DFT results

Crystal; Case; Functional; Remark; Result
Al,Sc-codoped polar orthorhombic (Pca2_1) Hf₀.₅Zr₀.₅O₂ with Al on 6.25% and Sc on 6.25% of the cation sites and compensating vacancies on 3.12% of the O sites; zero stress, single Hf₁₄Zr₁₄Al₂Sc₂O₆₂ SQS, homogeneous polarization switching via the tetragonal phase; r²SCAN; "not checked against measurements; a more distorted form of the stress-free polar phase is lower; probably an upper bound"; polarization switching barrier 49.0 meV per formula unit
wurtzite AlN co-doped with Zn (12.5% of cation sites) and Zr (12.5% of cation sites); zero external stress, single Al₃₆Zn₆Zr₆N₄₈ SQS cell, lowest-lying free (unconstrained) switching path found, 48-f.u. cell; GGA-PBEsol; not checked against measurements; polarization switching barrier 70.2 meV per formula unit
w-ZnO:Mg with Mg at 66.7% of cation sites; (0001) layer under equibiaxial strain of -1%, one Mg₃₂Zn₁₆O₄₈ special quasi-random cell, domain-wall-free polarity inversion through the h-BN-like layered structure; GGA-PBEsol; not checked against measurements; "polarization switching barrier 195.5 meV per formula unit; energy difference between the reversed and initial states at fixed dopant positions -0.3 meV per formula unit"
Lu,Nb-codoped polar orthorhombic ZrO₂ (Pca2₁) with 12.5% Lu and 12.5% Nb on the cation sites; zero external stress, single Zr₂₄Lu₄Nb₄O₆₄ SQS cell, lowest-lying free (unconstrained) switching path found, 32-f.u. cell; r²SCAN+rVV10; not checked against measurements; polarization switching barrier 24.2 meV per formula unit
w-Al₀.₇₅Sc₀.₂₅N:Y with Y at 8.33% of cation sites; (0001) film, +3% biaxial strain, one Al₃₂Sc₁₂Y₄N₄₈ SQS, lowest-barrier unconstrained switching path found, 48 f.u.; HSE06 on r²SCAN+rVV10 geometries; not checked against measurements; polarization switching barrier 43.2 meV per formula unit
wurtzite GaN co-doped with Sr (8.33% of cation sites) and Sn (8.33% of cation sites); zero external stress, single Ga₄₀Sr₄Sn₄N₄₈ SQS cell, lowest-lying free (unconstrained) switching path found, 48-f.u. cell; LDA; not checked against measurements; polarization switching barrier 92.4 meV per formula unit
polar orthorhombic (Pca21) Hf0.5Zr0.5O2 with Ti on 6.25% of the cation sites; (001) film at -2% biaxial strain, one quasi-random Hf15Zr15Ti2O64 cell, uniform polarization reversal through the tetragonal structure; GGA-PBEsol; not checked against measurements; "polarization switching barrier 61.7 meV per formula unit; energy difference between the reversed and initial states at fixed dopant positions 2.3 meV per formula unit; half the switched polarization along c 61.9 μC/cm2"
polar orthorhombic (Pca21) ZrO₂ with Gd on 6.25% of the cation sites and compensating vacancies on 1.56% of the O sites; (001) film, +1% biaxial strain, one Zr₃₀Gd₂O₆₃ SQS, lowest-barrier unconstrained switching path found, 32 f.u.; r²SCAN+rVV10; not checked against measurements; polarization switching barrier 17.8 meV per formula unit
Sc,Ta-codoped polar orthorhombic ZrO₂ (Pca2₁) with 3.12% Sc and 3.12% Ta on the cation sites; zero stress, single Zr₃₀ScTaO₆₄ SQS, homogeneous polarization switching via the tetragonal phase; LDA; not checked against measurements; "polarization switching barrier 40.4 meV per formula unit; energy difference between the reversed and initial states at fixed dopant positions 0.0 meV per formula unit; half the switched polarization along c 56.5 μC/cm2"
Al,Gd-codoped polar orthorhombic (Pca2_1) HfO₂ with Al on 3.12% and Gd on 3.12% of the cation sites and compensating vacancies on 1.56% of the O sites; zero external stress, single Hf₃₀AlGdO₆₃ SQS cell, lowest-lying free (unconstrained) switching path found, 32-f.u. cell; r²SCAN+rVV10; not checked against measurements; polarization switching barrier 44.0 meV per formula unit
wurtzite AlN with Y on 8.33% of the cation sites, with the dopants filling whole columns along c; stress-free, Al44Y4N48 cell, lowest unconstrained path found for polarization reversal in 48 formula units; LDA; not checked against measurements; polarization switching barrier 85.8 meV per formula unit
wurtzite AlN co-doped with Ca (8.33% of cation sites) and Hf (8.33% of cation sites); zero stress, single Al₄₀Ca₄Hf₄N₄₈ SQS, homogeneous polarization switching via the nonpolar h-BN-like phase; HSE06 on r²SCAN+rVV10 geometries; not checked against measurements; polarization switching barrier 189.0 meV per formula unit